Relaxed structures from a DFT study of interstitial N at the threading mixed (a+c) dislocation in AlN (P63mc)

They can include metastable forms and reference structures, such as a clean host or a free molecule. Learned potentials proposed many of the starting structures, and made any amorphous part.

The defect in the dipole's cell (Al336N337, charge -1), relaxed in r2SCAN:
673
Lattice="18.421 -18.8895 1.8583 18.7425 18.8895 -2.6399 0 0 9.9566" pbc="T T T"
N 21.317 8.986 -1.517
N 22.908 11.654 -1.527
Al 27.502 7.205 -1.381
N 19.844 11.706 -1.405
N 16.71 11.775 -1.447
N 21.593 14.377 -1.253
N 15.324 14.582 -1.267
Al 25.947 9.842 -1.249
Al 13.488 9.989 -1.185
N 18.517 14.433 -1.203
Al 24.438 7.202 -1.066
Al 26.073 4.568 -1.034
Al 15.103 7.232 -1.015
Al 22.88 9.87 -0.986
Al 24.475 12.516 -1
Al 18.251 7.231 -0.888
Al 21.364 7.206 -0.906
Al 16.647 9.949 -0.942
Al 19.787 9.903 -0.882
Al 15.134 12.723 -0.915
N 20.425 17.108 -0.937
N 17.342 17.194 -0.887
Al 27.87 1.982 -0.788
Al 16.824 4.532 -0.808
Al 19.946 4.528 -0.776
Al 23.03 4.52 -0.845
Al 18.313 12.617 -0.762
Al 21.42 12.572 -0.799
Al 24.823 1.845 -0.698
Al 34.508 0.973 -0.594
Al 31.393 1.226 -0.649
Al 18.664 1.828 -0.591
Al 21.746 1.823 -0.619
Al 26.622 -0.814 -0.451
Al 20.112 15.292 -0.537
Al 17.018 15.362 -0.529
N 31.806 4.61 -0.325
Al 18.942 18.021 -0.217
Al 9.451 0.461 -0.072
Al 33.387 3.694 -0.104
Al 28.475 -3.513 -0.048
N 7.102 4.417 -0.019
Al 6.57 0.784 0.064
Al 3.518 0.871 0.086
Al 13.178 -3.685 0.241
N 8.831 7.094 0.277
Al 30.27 -6.143 0.406
Al 5.441 3.542 0.393
N 10.385 9.898 0.399
N 10.382 4.277 0.468
N 29.112 4.522 0.472
N 27.462 7.207 0.495
Al 8.63 3.444 0.597
N 11.967 7.131 0.627
N 25.914 9.861 0.634
Al 11.772 -6.385 0.724
N 8.734 -4.677 0.652
Al 7.195 6.211 0.687
N 13.522 9.987 0.733
N 7.185 -7.289 0.812
N 26.065 4.544 0.844
N 24.424 7.2 0.822
Al 30.658 3.59 0.872
Al 29.044 6.336 0.905
N 15.122 7.217 0.899
N 22.863 9.881 0.906
N 24.434 12.55 0.887
Al 10.264 -9.038 1.002
Al 10.286 -3.884 1.02
N 32.71 -1.56 1.043
N 13.674 4.425 0.95
N 23.038 4.508 1.047
Al 10.367 6.14 1.02
N 18.265 7.221 1.015
N 21.366 7.201 0.989
N 16.668 9.946 0.964
N 19.789 9.905 1.017
N 15.19 12.754 1.004
N 31.244 1.8 1.131
N 27.894 1.898 1.09
N 16.845 4.51 1.1
N 19.963 4.514 1.124
Al 27.485 8.975 1.058
N 18.321 12.626 1.141
N 21.399 12.593 1.097
Al 8.755 -6.426 1.222
N 5.846 -4.583 1.188
N 24.835 1.825 1.203
Al 11.937 9.003 1.152
N 29.574 -0.633 1.322
N 34.494 1.085 1.301
N 12.501 1.621 1.321
N 15.597 1.773 1.304
N 18.684 1.81 1.311
N 21.763 1.808 1.281
Al 25.992 6.328 1.328
Al 13.505 11.866 1.304
Al 27.625 3.69 1.391
Al 13.553 6.28 1.399
Al 24.417 8.975 1.387
Al 15.065 9.058 1.444
N 20.116 15.329 1.359
N 17.123 15.387 1.367
N 7.812 -1.973 1.508
N 20.494 -0.902 1.512
N 23.563 -0.895 1.483
N 26.614 -0.837 1.45
Al 12.156 3.455 1.527
Al 22.926 6.305 1.549
N 4.754 -1.836 1.626
N 11.319 -1.333 1.632
N 14.343 -0.991 1.631
N 17.42 -0.913 1.557
Al 24.606 3.63 1.635
Al 16.704 6.334 1.588
Al 19.831 6.321 1.633
Al 18.217 9.028 1.585
Al 21.336 8.989 1.565
Al 22.929 11.644 1.561
Al 16.698 11.749 1.608
N 22.331 -14.387 1.718
N 19.213 -14.34 1.748
Al 7.405 -3.754 1.746
N 19.213 -3.613 1.738
N 22.288 -3.615 1.699
N 25.373 -3.592 1.731
Al 32.439 -3.353 1.668
Al 34.291 -0.748 1.699
Al 29.531 1.173 1.732
Al 15.312 3.597 1.706
Al 21.534 3.616 1.743
Al 19.848 11.682 1.673
N 18.941 18.069 1.68
N 9.423 0.491 1.79
Al 26.419 0.978 1.846
Al 18.436 3.625 1.766
N 33.337 3.821 1.794
Al 21.606 14.35 1.833
N 16.151 -14.28 1.917
N 20.926 -11.69 1.873
N 24.074 -11.74 1.917
N 22.532 -9.025 1.914
N 20.913 -6.32 1.855
N 24.027 -6.326 1.871
N 16.16 -3.634 1.859
N 28.44 -3.475 1.854
Al 23.339 0.918 1.913
Al 18.57 14.392 1.881
Al 15.535 14.515 1.897
Al 18.864 -17.978 1.988
N 17.825 -11.653 1.983
N 19.415 -8.998 1.954
N 25.675 -9.039 2.015
N 17.825 -6.315 1.956
N 27.165 -6.276 2.006
Al 4.423 -3.646 2.005
Al 31.136 -1.257 2.002
N 6.579 0.821 1.953
Al 14.123 0.842 2.003
N 3.537 0.9 1.982
Al 17.183 0.905 1.98
Al 20.258 0.911 1.958
Al 33.015 2.016 2.044
N 16.327 -8.995 2.138
N 13.152 -3.761 2.106
Al 25.145 -1.772 2.143
Al 28.201 -1.663 2.129
Al 20.427 17.073 2.143
Al 20.741 -15.295 2.232
N 14.771 -6.349 2.19
Al 18.995 -1.802 2.193
Al 22.068 -1.801 2.154
Al 11.182 0.528 2.174
Al 17.371 17.138 2.175
Al 17.668 -15.261 2.325
N 14.749 -11.639 2.27
N 30.338 -6.17 2.315
Al 15.935 -1.823 2.277
Al 9.491 -1.471 2.335
Al 6.365 -1.015 2.293
N 5.462 3.576 2.299
Al 22.473 -12.616 2.423
Al 17.722 -4.511 2.445
Al 20.779 -4.51 2.355
Al 23.869 -4.505 2.356
Al 12.896 -1.97 2.397
Al 3.273 -0.921 2.363
Al 19.37 -12.583 2.461
Al 20.973 -9.906 2.504
Al 24.094 -9.932 2.531
N 13.262 -8.989 2.462
Al 19.389 -7.206 2.515
Al 22.483 -7.217 2.467
Al 25.618 -7.205 2.542
Al 26.984 -4.438 2.458
N 8.645 3.446 2.488
Al 17.891 -9.888 2.623
N 11.721 -6.355 2.602
Al 30.155 -4.232 2.648
N 7.219 6.226 2.595
Al 16.311 -12.548 2.661
N 11.729 -11.621 2.698
Al 27.236 -9.948 2.711
Al 16.334 -7.216 2.694
Al 14.714 -4.558 2.655
Al 8.207 1.605 2.652
Al 5.132 1.748 2.668
Al 2.055 1.807 2.686
Al 28.77 -7.127 2.77
N 10.161 -3.671 2.788
N 30.343 3.667 2.826
N 28.944 6.382 2.783
Al 14.828 -9.882 2.89
N 10.214 -9.014 2.881
Al 32.001 4.65 2.912
N 10.419 6.134 2.943
N 27.426 8.979 2.944
Al 13.273 -12.561 3.034
Al 13.297 -7.225 3.022
Al 7.106 4.383 3.044
N 8.702 -6.374 3.1
Al 11.714 -4.566 3.117
N 11.974 8.975 3.068
N 25.926 6.317 3.22
N 13.559 11.827 3.218
Al 11.793 -9.88 3.289
N 27.46 3.682 3.255
N 13.583 6.256 3.31
Al 8.804 7.095 3.338
N 24.376 8.967 3.277
N 12.141 3.458 3.42
N 22.883 6.284 3.444
N 15.094 9.04 3.356
Al 10.272 -7.265 3.469
N 32.729 -3.119 3.5
N 24.521 3.594 3.531
Al 28.936 4.707 3.527
N 16.704 6.314 3.494
N 19.81 6.301 3.533
N 18.226 9.018 3.489
N 21.319 8.984 3.461
Al 10.366 9.917 3.461
N 16.734 11.742 3.519
N 22.911 11.654 3.451
N 7.312 -3.669 3.61
N 34.391 -0.632 3.584
N 29.384 1.423 3.615
N 15.292 3.571 3.613
N 21.482 3.584 3.643
Al 10.419 4.311 3.55
Al 27.477 7.249 3.608
N 19.854 11.697 3.573
N 31.344 -0.444 3.682
N 26.361 0.948 3.75
N 18.403 3.597 3.67
Al 11.947 7.15 3.685
Al 25.94 9.854 3.729
N 21.609 14.373 3.728
Al 8.858 -4.636 3.768
N 23.286 0.879 3.815
Al 13.489 9.988 3.784
N 18.563 14.418 3.787
N 15.515 14.461 3.778
N 18.878 -17.936 3.887
Al 7.236 -7.275 3.907
N 4.376 -3.6 3.895
N 14.098 0.804 3.898
N 17.148 0.869 3.879
N 20.214 0.876 3.859
N 33.211 2.086 3.937
N 30.376 2.561 3.896
Al 24.426 7.211 3.913
N 25.134 -1.797 4.046
N 28.268 -1.602 4.017
N 11.165 0.554 4.048
Al 13.649 4.471 4.011
Al 26.019 4.586 3.959
Al 15.103 7.23 3.963
Al 16.657 9.93 4.037
Al 22.878 9.872 3.994
Al 24.475 12.519 3.979
N 20.443 17.1 4.046
N 20.755 -15.264 4.132
N 18.955 -1.836 4.092
N 22.035 -1.833 4.055
Al 23.011 4.523 4.136
Al 18.252 7.225 4.091
Al 21.36 7.206 4.073
Al 19.79 9.898 4.098
Al 15.167 12.65 4.084
N 17.373 17.158 4.088
N 17.665 -15.212 4.216
N 15.895 -1.863 4.173
Al 32.83 -1.453 4.154
N 9.44 -1.373 4.235
N 6.318 -0.96 4.194
Al 27.756 2.064 4.195
Al 16.822 4.531 4.17
Al 19.941 4.527 4.203
Al 18.32 12.603 4.213
Al 21.423 12.57 4.179
N 22.482 -12.594 4.324
Al 5.87 -4.607 4.284
N 17.678 -4.54 4.338
N 20.75 -4.533 4.254
N 23.861 -4.523 4.261
N 12.88 -2.026 4.275
N 3.24 -0.872 4.263
Al 24.793 1.849 4.291
N 19.366 -12.559 4.356
N 20.964 -9.897 4.403
N 24.1 -9.927 4.438
N 19.361 -7.214 4.41
N 22.471 -7.224 4.37
N 27.015 -4.44 4.37
Al 34.65 1.038 4.401
Al 31.675 1.263 4.416
Al 12.504 1.69 4.391
Al 15.582 1.805 4.379
Al 18.662 1.828 4.388
Al 21.739 1.822 4.361
Al 20.13 15.286 4.448
N 16.289 -12.513 4.547
N 17.867 -9.878 4.514
N 25.622 -7.213 4.455
N 14.651 -4.593 4.538
Al 26.636 -0.805 4.54
Al 29.614 -0.449 4.488
N 8.162 1.669 4.542
Al 17.071 15.335 4.482
Al 17.393 -17.024 4.612
N 27.256 -9.963 4.626
N 16.29 -7.227 4.582
N 30.18 -4.359 4.585
Al 7.764 -2.047 4.608
Al 17.409 -0.889 4.635
Al 20.482 -0.887 4.589
Al 23.56 -0.881 4.562
N 5.104 1.796 4.566
N 2.044 1.855 4.583
N 28.787 -7.165 4.685
Al 4.736 -1.87 4.704
Al 11.294 -1.211 4.727
Al 14.333 -0.947 4.707
N 31.932 4.688 4.741
Al 19.251 -14.368 4.828
Al 22.353 -14.413 4.792
N 14.788 -9.874 4.776
Al 19.208 -3.597 4.818
Al 22.288 -3.601 4.777
Al 25.398 -3.567 4.812
Al 18.955 18.014 4.755
N 13.213 -12.522 4.928
N 13.239 -7.246 4.905
Al 20.914 -6.307 4.934
Al 24.025 -6.308 4.945
Al 16.163 -3.607 4.945
Al 28.598 -3.487 4.949
Al 9.455 0.461 4.905
Al 33.469 3.717 4.944
Al 16.203 -14.311 4.998
Al 20.944 -11.698 4.951
Al 24.072 -11.744 4.987
Al 19.431 -8.993 5.036
Al 22.533 -9.018 4.989
Al 17.836 -6.301 5.039
N 11.627 -4.642 4.984
Al 6.58 0.783 5.043
N 7.107 4.419 4.958
Al 17.863 -11.663 5.071
Al 25.664 -9.024 5.084
Al 27.167 -6.244 5.078
Al 3.54 0.871 5.064
N 11.741 -9.884 5.171
Al 16.36 -8.988 5.224
Al 13.18 -3.683 5.218
Al 14.805 -11.64 5.348
N 10.212 -7.287 5.348
Al 14.796 -6.326 5.284
N 28.926 4.714 5.345
N 8.833 7.098 5.254
Al 30.318 -6.087 5.354
Al 5.449 3.543 5.371
N 10.382 4.277 5.446
N 10.394 9.905 5.372
Al 30.478 3.778 5.524
N 27.439 7.261 5.491
Al 13.309 -8.991 5.56
N 8.737 -4.673 5.629
Al 8.633 3.444 5.576
N 11.965 7.127 5.603
N 25.901 9.881 5.615
Al 11.772 -6.379 5.701
Al 7.199 6.214 5.665
N 13.518 9.962 5.705
Al 11.773 -11.623 5.799
N 7.185 -7.282 5.788
N 26.046 4.555 5.839
N 24.412 7.21 5.799
N 13.674 4.423 5.928
Al 29.018 6.417 5.935
N 15.123 7.211 5.877
N 16.668 9.938 5.946
N 22.856 9.888 5.886
N 24.424 12.56 5.867
Al 10.258 -9.025 5.976
Al 10.288 -3.877 5.998
Al 32.483 -3.323 6.037
N 32.75 -1.48 6.01
N 23.032 4.51 6.028
Al 10.367 6.139 5.999
N 18.265 7.219 5.995
N 21.362 7.204 5.968
N 19.784 9.91 5.998
N 15.161 12.671 5.99
N 27.955 1.976 6.066
N 16.845 4.509 6.079
N 19.962 4.513 6.103
Al 11.933 8.994 6.131
Al 27.472 9.012 6.05
N 18.299 12.627 6.117
N 21.387 12.599 6.076
Al 8.754 -6.419 6.2
N 5.852 -4.581 6.165
N 24.854 1.827 6.185
N 29.582 -0.502 6.338
N 34.595 1.05 6.304
N 31.529 1.297 6.271
N 12.501 1.621 6.299
N 15.598 1.773 6.283
N 18.686 1.81 6.29
N 21.771 1.808 6.261
Al 25.979 6.346 6.309
Al 13.498 11.812 6.29
N 20.053 15.327 6.345
N 26.648 -0.83 6.427
Al 27.644 3.771 6.41
Al 13.552 6.277 6.378
Al 15.066 9.05 6.423
Al 24.41 8.983 6.368
N 16.947 15.368 6.372
N 17.444 -16.953 6.505
N 7.815 -1.972 6.487
N 17.423 -0.913 6.536
N 20.5 -0.902 6.489
N 23.577 -0.895 6.459
Al 12.156 3.454 6.506
Al 22.922 6.307 6.53
Al 21.331 8.993 6.544
Al 22.919 11.652 6.54
N 4.762 -1.837 6.605
N 11.32 -1.334 6.61
N 14.345 -0.99 6.609
Al 24.603 3.631 6.619
Al 16.704 6.332 6.567
Al 19.83 6.32 6.613
Al 18.216 9.026 6.566
Al 16.69 11.743 6.6
N 22.342 -14.383 6.695
N 19.239 -14.326 6.722
Al 7.407 -3.752 6.726
N 19.219 -3.612 6.716
N 22.304 -3.613 6.677
N 25.42 -3.583 6.711
Al 34.349 -0.77 6.696
Al 15.312 3.596 6.685
Al 18.436 3.624 6.745
Al 21.534 3.615 6.724
Al 19.834 11.693 6.652
Al 15.24 14.481 6.727
N 18.887 18.058 6.652
N 20.918 -6.317 6.833
N 24.039 -6.32 6.849
N 16.162 -3.632 6.837
N 28.61 -3.466 6.843
Al 31.348 -0.535 6.816
N 9.425 0.491 6.768
Al 26.476 0.996 6.816
N 33.421 3.756 6.803
Al 21.568 14.357 6.812
N 16.185 -14.26 6.884
N 20.934 -11.683 6.85
N 24.078 -11.735 6.895
N 19.42 -8.993 6.932
N 22.537 -9.02 6.892
N 17.829 -6.311 6.933
N 6.585 0.82 6.933
Al 20.264 0.91 6.936
Al 23.355 0.917 6.893
Al 29.652 1.467 6.928
Al 18.472 14.397 6.858
Al 18.915 -17.97 6.965
N 17.836 -11.644 6.962
N 25.68 -9.03 6.993
N 27.189 -6.264 6.987
Al 4.429 -3.645 6.986
Al 14.124 0.842 6.981
N 3.55 0.898 6.963
Al 17.185 0.905 6.958
N 16.334 -8.987 7.114
N 13.153 -3.759 7.084
Al 22.078 -1.799 7.131
Al 25.171 -1.76 7.12
Al 28.28 -1.633 7.095
Al 33.107 1.97 7.058
Al 20.391 17.077 7.119
Al 20.758 -15.29 7.209
N 14.76 -11.614 7.234
N 14.774 -6.345 7.167
Al 18.999 -1.801 7.171
Al 11.183 0.528 7.152
Al 17.312 17.126 7.17
Al 17.705 -15.237 7.302
N 30.395 -6.162 7.278
Al 20.788 -4.507 7.332
Al 23.896 -4.497 7.33
Al 15.937 -1.822 7.255
Al 9.492 -1.47 7.315
Al 6.367 -1.014 7.272
Al 3.28 -0.922 7.343
N 5.467 3.575 7.279
Al 19.381 -12.574 7.44
Al 22.479 -12.613 7.401
N 13.267 -8.979 7.443
Al 22.491 -7.211 7.445
Al 17.725 -4.509 7.423
Al 27.065 -4.413 7.425
Al 12.898 -1.969 7.376
N 30.379 3.59 7.355
Al 20.978 -9.901 7.482
Al 24.099 -9.926 7.509
Al 19.393 -7.202 7.493
Al 25.632 -7.193 7.523
N 8.649 3.446 7.468
Al 16.32 -12.532 7.634
Al 17.896 -9.881 7.601
N 11.721 -6.349 7.58
Al 14.715 -4.555 7.633
Al 8.209 1.605 7.631
Al 5.136 1.747 7.648
N 7.219 6.223 7.573
N 11.724 -11.602 7.675
Al 27.242 -9.941 7.686
Al 16.338 -7.21 7.672
Al 28.793 -7.112 7.743
Al 2.067 1.805 7.667
Al 31.914 4.525 7.737
N 10.158 -3.667 7.768
N 28.981 6.304 7.819
Al 14.837 -9.867 7.871
N 10.208 -9 7.857
Al 30.348 -4.329 7.888
N 32.159 -3.454 7.916
N 10.42 6.131 7.922
N 27.435 8.959 7.932
Al 13.299 -7.217 8.001
Al 7.107 4.381 8.022
Al 13.294 -12.489 8.054
N 8.698 -6.366 8.08
Al 11.713 -4.562 8.096
N 11.972 8.968 8.05
N 25.934 6.304 8.192
N 13.533 11.822 8.209
Al 11.79 -9.861 8.266
N 27.559 3.67 8.288
N 13.584 6.255 8.288
Al 8.802 7.088 8.316
N 15.09 9.044 8.335
N 24.378 8.962 8.256
Al 10.27 -7.254 8.448
N 12.142 3.457 8.399
N 22.888 6.283 8.424
Al 10.356 9.897 8.439
N 24.55 3.594 8.509
Al 10.419 4.309 8.529
Al 29.181 4.531 8.503
N 16.705 6.316 8.473
N 19.81 6.304 8.513
N 18.219 9.028 8.469
N 7.302 -3.666 8.592
N 34.245 -0.775 8.576
N 15.294 3.571 8.592
N 18.406 3.598 8.649
N 21.492 3.587 8.623
Al 8.852 -4.63 8.749
N 31.32 -0.572 8.684
N 26.393 0.946 8.715
Al 11.948 7.147 8.666
N 20.218 0.878 8.837
N 23.298 0.884 8.793
N 29.512 1.259 8.788
N 18.91 -17.943 8.868
Al 7.227 -7.261 8.889
N 4.351 -3.597 8.876
N 14.097 0.804 8.876
N 17.148 0.869 8.857
N 33.041 2.014 8.925
N 22.028 -1.83 9.032
N 25.113 -1.796 9.022
N 28.203 -1.696 8.997
N 11.163 0.554 9.027
Al 13.65 4.471 8.99
N 20.767 -15.266 9.113
N 18.952 -1.835 9.07
Al 32.64 -1.716 9.095
N 17.693 -15.215 9.198
N 20.742 -4.534 9.23
N 23.836 -4.527 9.232
N 15.892 -1.864 9.151
N 9.434 -1.371 9.214
N 6.306 -0.959 9.174
N 3.216 -0.873 9.242
N 19.372 -12.559 9.336
N 22.484 -12.595 9.303
N 22.466 -7.226 9.348
Al 5.853 -4.6 9.265
N 17.675 -4.541 9.316
N 26.94 -4.466 9.323
N 12.877 -2.027 9.254
N 20.964 -9.898 9.381
N 24.097 -9.931 9.416
N 19.359 -7.215 9.388
N 25.611 -7.223 9.433
Al 29.587 -0.58 9.388
Al 12.503 1.689 9.37
Al 15.582 1.805 9.357
N 16.297 -12.52 9.521
N 17.868 -9.879 9.493
N 14.649 -4.596 9.517
Al 23.552 -0.878 9.539
N 8.156 1.668 9.521
N 5.09 1.794 9.546
Al 17.432 -17.025 9.604
N 27.251 -9.975 9.601
N 16.288 -7.23 9.562
N 29.958 -4.489 9.627
Al 7.756 -2.043 9.587
Al 17.406 -0.889 9.614
Al 20.478 -0.886 9.567
N 2.009 1.848 9.565
N 28.764 -7.208 9.654
Al 4.719 -1.866 9.684
Al 11.291 -1.211 9.705
Al 14.331 -0.948 9.686
Al 19.264 -14.367 9.809
Al 22.358 -14.414 9.771
N 14.791 -9.888 9.759
Al 19.204 -3.597 9.796
Al 22.276 -3.6 9.753
Al 25.362 -3.572 9.78
N 13.24 -12.543 9.923
Al 20.946 -11.698 9.93
N 13.237 -7.253 9.885
Al 20.911 -6.307 9.911
Al 24.02 -6.309 9.92
Al 16.161 -3.609 9.924
Al 16.227 -14.315 9.991
Al 17.866 -11.665 10.047
Al 24.073 -11.746 9.964
Al 19.431 -8.994 10.014
Al 22.532 -9.019 9.967
Al 17.834 -6.302 10.017
Al 27.158 -6.254 10.044
N 11.626 -4.647 9.963
N 11.74 -9.904 10.147
Al 25.662 -9.03 10.059
Al 16.359 -8.994 10.205
Al 14.811 -11.662 10.342
N 10.212 -7.296 10.328
Al 14.794 -6.33 10.263
Al 13.309 -9.003 10.537
Al 11.797 -11.652 10.782
N 17.355 -16.994 11.496
